Within TPSS, Sr<sub>4</sub>MgSe<sub>5</sub> in I4/mmm, tetragonal (on the lattice of Sr4MgS5) is found to have a calculated E<sub>g</sub> of 1.78 eV.
Within rVV10, C<sub>4</sub>H<sub>12</sub>Br<sub>4</sub>FeP in F-43m, cubic (at 1.5 GPa) is found to have a V/N of 13.4 A^3/atom.
AlB<sub>6</sub>Sb<sub>7</sub> in R3, rhombohedral was studied in hybrid DFT (HSE06), where its calculated E<sub>g</sub> equals 1.21 eV.
Mo<sub>2</sub>Nb<sub>2</sub>CN in P3m1, trigonal was studied in DFT (PBEsol), where its calculated E<sub>g</sub> equals 0.00 eV.
Sc<sub>2</sub>In<sub>3</sub>YN<sub>6</sub> in P3m1, trigonal was studied in DFT (PBEsol) (remark: doubtful), where its hole effective mass (harmonic mean over directions) equals 0.431 m_e.
Co<sub>5</sub>Ni<sub>4</sub> in I4/mmm, tetragonal was studied in DFT (r2SCAN) (remark: doubtful: it includes the strain energy of another functional's geometry), where its formation energy equals -0.01 eV/atom.
Pt<sub>6</sub>Mn<sub>5</sub>Al in C2/m, monoclinic was studied in PBEsol+DMFT (remark: not the ground state), where its calculated E<sub>g</sub> equals 0.00 eV.
Y<sub>2</sub>MnNi<sub>4</sub>As<sub>3</sub> in P-4m2, tetragonal was studied in DFT (LDA), where its electronic density of states near the Fermi level (within about 0.2 eV) equals 0.648 states/eV per atom, its spin polarization P close to the Fermi level equals 1.80 % and its maximum local spin moment equals 2.939 μ_B.
Within hybrid DFT (HSE06), MgCoSn in P4/nmm, tetragonal (remark: doubtful) is found to have a lowest optical phonon frequency at Γ (imaginary shown as negative) of -378.5 cm⁻¹.
H3PSe4 in Cm was studied in RPA@r2SCAN, where its formation energy equals 0.03 eV/atom.
Within DFT (PBEsol), Y6In3O2 in I4/mmm (+0.8% biaxial strain in the (001) plane) is found to have an electronic density of states near the Fermi level (within about 0.4 eV) of 0.535 states/eV per atom, an energy difference ΔE with respect to the unstrained lattice of 1.009 meV atom⁻¹ and a mean biaxial stress (tension positive) of 1.026 GPa.
Ca<sub>3</sub>SeTe<sub>2</sub> in P-3m1, trigonal (on the lattice of Ca3STe2) was studied in DFT (r2SCAN), where its bulk elastic modulus equals 51 GPa.